First-principles data

| Compound | System | Theory | Remark | Result |
|---|---|---|---|---|
| methylated amorphous SiO2 (a model of SiOCH), with 2.8 Si-CH3 and 1.4 OH per nm² | benzaldehyde adsorbed, 1.45 nm² cell | transition-state theory on ωB97M-V//r2SCAN+rVV10 | not checked against measurements; a lower, reacted state exists; one patch of a glass that a learned potential made; the slab may have a lower form | Arrhenius activation energy of molecular desorption (250 °C) 0.78 eV; log10 of the rate constant of molecular desorption in s⁻¹ (150 °C) 8.3; log10 of the rate constant of molecular desorption in s⁻¹ (250 °C) 10.1; log10 of the rate constant of molecular desorption in s⁻¹ (350 °C) 11.3; log10 of the rate constant of molecular desorption in s⁻¹ (450 °C) 12.1 |
| NH₂/NH-terminated amorphous Si₃N₄ (4.3 NH₂/nm², 4.3 NH/nm²) | tricarbonyl(trimethylenemethane)ruthenium adsorbed on a full inhibitor layer of butanal (bound by butanal → C4H8O*; 0.9 per nm²), 1.16 nm² cell | transition-state theory on rev-vdW-DF2//r2SCAN+rVV10 | not checked against measurements; one patch of a glass that a learned potential made; the slab has a lower form; with estimated vibrations | Arrhenius activation energy of molecular desorption (250 °C) 0.52 eV; log10 of the rate constant of molecular desorption in s⁻¹ (150 °C) 11.3; log10 of the rate constant of molecular desorption in s⁻¹ (250 °C) 12.5 |
| bare W(110) | methanesulfonic acid adsorbed, 1.13 nm² cell | transition-state theory on r2SCAN+rVV10 | a lower, reacted state exists | Arrhenius activation energy of molecular desorption (250 °C) 1.18 eV; log10 of the prefactor of molecular desorption in s⁻¹ (250 °C) 17.2; log10 of the rate constant of molecular desorption in s⁻¹ (150 °C) 3.2; log10 of the rate constant of molecular desorption in s⁻¹ (250 °C) 5.9; log10 of the rate constant of molecular desorption in s⁻¹ (350 °C) 7.7; log10 of the rate constant of molecular desorption in s⁻¹ (450 °C) 9.0 |
| bare Ru(0001) surface | (cyclopentadienyl)tris(dimethylamido)hafnium adsorbed on a full inhibitor layer of acetylacetone (enol) (bound by Hacac → C5H7O2* + ½ H2; 2.5 per nm²), 1.57 nm² cell | transition-state theory on rev-vdW-DF2//r2SCAN+rVV10 | not checked against measurements; with estimated vibrations | Arrhenius activation energy of molecular desorption (250 °C) 0.75 eV; log10 of the rate constant of molecular desorption in s⁻¹ (150 °C) 10.1; log10 of the rate constant of molecular desorption in s⁻¹ (250 °C) 11.8; log10 of the rate constant of molecular desorption in s⁻¹ (350 °C) 13.0 |
| amorphous HfO2 with 6.7 OH per nm² | HfCl4 adsorbed on a full inhibitor layer of acetic acid (bound by AcOH + OH* → C2H3O2* + H2O; 6.7 per nm²), less one molecule per cell,, 1.19 nm² cell | transition-state theory on rev-vdW-DF2//r2SCAN+rVV10 | not checked against measurements; one patch of a glass that a learned potential made; with estimated vibrations | Arrhenius activation energy of molecular desorption (250 °C) 1.37 eV; log10 of the rate constant of molecular desorption in s⁻¹ (150 °C) 1.9; log10 of the rate constant of molecular desorption in s⁻¹ (250 °C) 5.0; log10 of the rate constant of molecular desorption in s⁻¹ (350 °C) 7.1 |
| TiN(111) terminated by a full O overlayer where the next N plane would sit, with one H per three O | tetrakis(dimethylamido)hafnium adsorbed on a full inhibitor layer of trimethoxy(propyl)silane (bound by Si(nPr)(OMe)3 + H* → SiC5H13O2* + CH4O; 1.8 per nm²), less one molecule per cell,, 1.62 nm² cell | transition-state theory on rev-vdW-DF2//r2SCAN+rVV10 | not checked against measurements; with estimated vibrations | Arrhenius activation energy of molecular desorption (250 °C) 0.79 eV; log10 of the rate constant of molecular desorption in s⁻¹ (150 °C) 9.7; log10 of the rate constant of molecular desorption in s⁻¹ (250 °C) 11.5; log10 of the rate constant of molecular desorption in s⁻¹ (350 °C) 12.7 |
| amorphous Al₂O₃ with 7.2 OH per 100 Å² of surface | trimethoxy(phenyl)silane adsorbed, 2.22 nm² cell | transition-state theory on optB88-vdW//r2SCAN+rVV10 | not checked against measurements; one patch of a glass that a learned potential made; the slab has a lower form | Arrhenius activation energy of molecular desorption (250 °C) 1.70 eV; log10 of the rate constant of molecular desorption in s⁻¹ (150 °C) 0.6; log10 of the rate constant of molecular desorption in s⁻¹ (250 °C) 4.5; log10 of the rate constant of molecular desorption in s⁻¹ (350 °C) 7.1; log10 of the rate constant of molecular desorption in s⁻¹ (450 °C) 9.0 |